{"formula": "ZrHfO4", "sg": "#7", "case": "Mn on the Hf site, polar orthorhombic phase, Hf and Zr in alternate (001) planes, charge 0, spin 3/2, about C1 symmetry, nucleus: Zr with 7 O at 2.03 to 2.31 Å, 3.38 Å from the atom with the most spin", "xc": "HSE06", "remark": "hardly checked against measurements for such a metal; the isotropic part is numerically unsure by about 3 MHz; the isotropic part lacks core polarization", "isotropic component of the ⁹¹Zr hyperfine tensor [MHz]": -2.82}